DFT (r2SCAN) gives Sr5Au4Sn [P4/mmm, tetragonal] an imaginary part of the interband dielectric function at 0.5 eV of 67, an imaginary part of the interband dielectric function at 0.75 eV of 21, an imaginary part of the interband dielectric function at 1 eV of 14, an imaginary part of the interband dielectric function at 1.25 eV of 12, an imaginary part of the interband dielectric function at 1.5 eV of 9.3 and an imaginary part of the interband dielectric function at 2 eV of 4.9.
DFT (r2SCAN) predicts that TaVRuAl [F-43m, cubic] has an imaginary part of the interband dielectric function at 0.5 eV of 0.00, an imaginary part of the interband dielectric function at 0.75 eV of 0.00, an imaginary part of the interband dielectric function at 1 eV of 0.11, an imaginary part of the interband dielectric function at 1.25 eV of 0.96, an imaginary part of the interband dielectric function at 1.5 eV of 11 and an imaginary part of the interband dielectric function at 2 eV of 26.
DFT (r2SCAN) gives Ta2PtC [R-3m, rhombohedral] an imaginary part of the interband dielectric function at 0.5 eV of 35, an imaginary part of the interband dielectric function at 0.75 eV of 38, an imaginary part of the interband dielectric function at 1 eV of 42, an imaginary part of the interband dielectric function at 1.25 eV of 26, an imaginary part of the interband dielectric function at 1.5 eV of 22 and an imaginary part of the interband dielectric function at 2 eV of 21.
DFT (r2SCAN) predicts that HfPd5Sn [P4/mmm] has an imaginary part of the interband dielectric function at 3 eV of 17 and an imaginary part of the interband dielectric function at 5 eV of 7.9.
DFT (r2SCAN) predicts that Hf2MnPt [P4/mmm] has an imaginary part of the interband dielectric function at 0.5 eV of 68, an imaginary part of the interband dielectric function at 0.75 eV of 44, an imaginary part of the interband dielectric function at 1 eV of 32, an imaginary part of the interband dielectric function at 1.25 eV of 24, an imaginary part of the interband dielectric function at 1.5 eV of 16 and an imaginary part of the interband dielectric function at 2 eV of 14.
DFT (r2SCAN) gives MgPdPt [P63/mmc, hexagonal] an imaginary part of the interband dielectric function at 3 eV of 11 and an imaginary part of the interband dielectric function at 5 eV of 5.7.
DFT (r2SCAN) gives Sc2TiPtN [P4/mmm, tetragonal] an imaginary part of the interband dielectric function at 3 eV of 13 and an imaginary part of the interband dielectric function at 5 eV of 7.8.
DFT (r2SCAN) predicts that Y6Ge2As3Se [C2/m, monoclinic] has an imaginary part of the interband dielectric function at 0.5 eV of 27, an imaginary part of the interband dielectric function at 0.75 eV of 18, an imaginary part of the interband dielectric function at 1 eV of 14, an imaginary part of the interband dielectric function at 1.25 eV of 11, an imaginary part of the interband dielectric function at 1.5 eV of 10 and an imaginary part of the interband dielectric function at 2 eV of 8.2.
DFT (r2SCAN) predicts that V2MoGe [P42/mmc, tetragonal] has an imaginary part of the interband dielectric function at 3 eV of 24 and an imaginary part of the interband dielectric function at 5 eV of 9.4.
DFT (r2SCAN) gives SrRh2Zn2 [I4/mmm, tetragonal] an imaginary part of the interband dielectric function at 0.5 eV of 95, an imaginary part of the interband dielectric function at 0.75 eV of 47, an imaginary part of the interband dielectric function at 1 eV of 34, an imaginary part of the interband dielectric function at 1.25 eV of 21, an imaginary part of the interband dielectric function at 1.5 eV of 18 and an imaginary part of the interband dielectric function at 2 eV of 14.
DFT (r2SCAN) gives Hf2Pt2In [P4/mbm, tetragonal] an imaginary part of the interband dielectric function at 0.5 eV of 28, an imaginary part of the interband dielectric function at 0.75 eV of 39, an imaginary part of the interband dielectric function at 1 eV of 35, an imaginary part of the interband dielectric function at 1.25 eV of 39, an imaginary part of the interband dielectric function at 1.5 eV of 25 and an imaginary part of the interband dielectric function at 2 eV of 16.
DFT (r2SCAN) gives Ca6Ag5Sb [Immm] an imaginary part of the interband dielectric function at 0.5 eV of 57, an imaginary part of the interband dielectric function at 0.75 eV of 36, an imaginary part of the interband dielectric function at 1 eV of 28, an imaginary part of the interband dielectric function at 1.25 eV of 17, an imaginary part of the interband dielectric function at 1.5 eV of 11 and an imaginary part of the interband dielectric function at 2 eV of 11.
DFT (r2SCAN) predicts that YRuPtSi2 [I-4m2, tetragonal] has an imaginary part of the interband dielectric function at 3 eV of 9.8 and an imaginary part of the interband dielectric function at 5 eV of 8.1.
DFT (r2SCAN) gives Ta5Ga4 [P63/mcm, hexagonal] an imaginary part of the interband dielectric function at 3 eV of 15 and an imaginary part of the interband dielectric function at 5 eV of 11.
DFT (r2SCAN) gives Sr2Mg3Au6 [R-3c] an imaginary part of the interband dielectric function at 0.5 eV of 92, an imaginary part of the interband dielectric function at 0.75 eV of 45, an imaginary part of the interband dielectric function at 1 eV of 32, an imaginary part of the interband dielectric function at 1.25 eV of 22, an imaginary part of the interband dielectric function at 1.5 eV of 21 and an imaginary part of the interband dielectric function at 2 eV of 15.
DFT (r2SCAN) gives Fe9Rh7 [Pm-3m, cubic] an imaginary part of the interband dielectric function at 3 eV of 21 and an imaginary part of the interband dielectric function at 5 eV of 6.7.
DFT (r2SCAN) gives BaLaMg2Rh [P4/mmm, tetragonal] an imaginary part of the interband dielectric function at 3 eV of 11 and an imaginary part of the interband dielectric function at 5 eV of 4.9.
DFT (r2SCAN) predicts that SrScIr4 [F-43m, cubic] has an imaginary part of the interband dielectric function at 3 eV of 10 and an imaginary part of the interband dielectric function at 5 eV of 5.6.
DFT (r2SCAN) gives Mg9InBi2 [P4/mmm, tetragonal] an imaginary part of the interband dielectric function at 0.5 eV of 93, an imaginary part of the interband dielectric function at 0.75 eV of 47, an imaginary part of the interband dielectric function at 1 eV of 31, an imaginary part of the interband dielectric function at 1.25 eV of 34, an imaginary part of the interband dielectric function at 1.5 eV of 34 and an imaginary part of the interband dielectric function at 2 eV of 27.
DFT (r2SCAN) predicts that Sc3HfRh2 [Pmc21, orthorhombic] has an imaginary part of the interband dielectric function at 0.5 eV of 71, an imaginary part of the interband dielectric function at 0.75 eV of 46, an imaginary part of the interband dielectric function at 1 eV of 26, an imaginary part of the interband dielectric function at 1.25 eV of 21, an imaginary part of the interband dielectric function at 1.5 eV of 20 and an imaginary part of the interband dielectric function at 2 eV of 17.
r2SCAN+rVV10 predicts that Sr3Ni2Cu2Sb4 [P-3m1, trigonal] has an imaginary part of the interband dielectric function at 0.5 eV of 17, an imaginary part of the interband dielectric function at 0.75 eV of 14, an imaginary part of the interband dielectric function at 1 eV of 9.2, an imaginary part of the interband dielectric function at 1.25 eV of 13, an imaginary part of the interband dielectric function at 1.5 eV of 11 and an imaginary part of the interband dielectric function at 2 eV of 7.8.
DFT (r2SCAN) predicts that SrPtAl3 [Pnma, orthorhombic] has an imaginary part of the interband dielectric function at 3 eV of 14 and an imaginary part of the interband dielectric function at 5 eV of 6.4.
DFT (r2SCAN) gives Sc4PdCu2Al [R-3m] an imaginary part of the interband dielectric function at 0.5 eV of 68, an imaginary part of the interband dielectric function at 0.75 eV of 41, an imaginary part of the interband dielectric function at 1 eV of 26, an imaginary part of the interband dielectric function at 1.25 eV of 16, an imaginary part of the interband dielectric function at 1.5 eV of 13 and an imaginary part of the interband dielectric function at 2 eV of 11.
DFT (r2SCAN) predicts that Ti3Ni2In3 [P-62m, hexagonal] has an imaginary part of the interband dielectric function at 0.5 eV of 36, an imaginary part of the interband dielectric function at 0.75 eV of 37, an imaginary part of the interband dielectric function at 1 eV of 41, an imaginary part of the interband dielectric function at 1.25 eV of 41, an imaginary part of the interband dielectric function at 1.5 eV of 33 and an imaginary part of the interband dielectric function at 2 eV of 20.